First-principles data

| formula | symmetry | case | method | ionization energy [eV] |
|---|---|---|---|---|
| (110) potassium hexafluoronickelate surface | Fm-3m | 8.6 Å thick film | HSE06 | 10.1 |
| vanadia | C2/m | two-dimensional crystal, 1L | optB86b-vdW | 8.9 |
| Sr2SbBr | I41/amd | (101) surface, 17.5 Å film | PBEsol | 2.9 |
| (10-11) sodium manganese trichloride surface | R-3 | 21.6 Å thick film | r²SCAN | 5.9 |
| (001) CoGeTe surface | Pbca | 5.5 Å thick film | HSE06 | 5.3 |
| (110) AsNaSr surface | F-43m | 12.6 Å thick film | SOGGA | 3.6 |
| (11-20) GaO2Pd surface | R-3m | 5.9 Å thick film | r²SCAN | 5.1 |
| (100) Pb5SSe3Te surface | I4mm | 8.7 Å thick film | HSE06 | 4.9 |
| (100) silver aluminum disulfide surface | Pna21 | 13.2 Å thick film | optB88-vdW | 6.1 |
| BaCdBiF | - | (100) film, about 9 Å thick (on the ordered crystal's own axes), with Sb for the outermost Bi | AM05 | 2.6 |
| LiSO3F | C2/m | sheet, 1 layer | rVV10 | 8.3 |
| (110) As2BeGe surface | I-42d | 15.3 Å thick film | TASK | 5.2 |